DFT results

[PBEsol on HSE06 geometries] wurtzite ZnO in P63mc, Mg on Zn's site next to a vacancy of Zn, charge -1, spin 1/2, about Cs symmetry, nucleus: Zn with 4 O at 1.96 to 1.99 Å, 4.81 Å from the atom with the most spin, mean of 2 alike (remark: the sign means little, as η is near 1): ⁶⁷Zn electric quadrupole coupling e²qQ/h = -2.51 MHz
[HSE06] InGaZnO4 in P2/m, Zn on Ga's site next to Zn on Ga's site, Ga and Zn ordered in rows, charge 0, spin 1, about C2h symmetry, nucleus: Zn with 5 O at 1.96 to 2.20 Å, 2.04 Å from the atom with the most spin, mean of 4 alike: ⁶⁷Zn electric quadrupole coupling e²qQ/h = 14.9 MHz, quadrupole asymmetry parameter = 0.46, Voronoi atomic spin population ρ = -0.002 electrons, s-projected spin magnetization within the atom's PAW sphere = -0.003 electrons, atomic p spin population ρ_p (PAW sphere) = -0.005 electrons, d-orbital spin population in the atom's PAW sphere = 0.006 electrons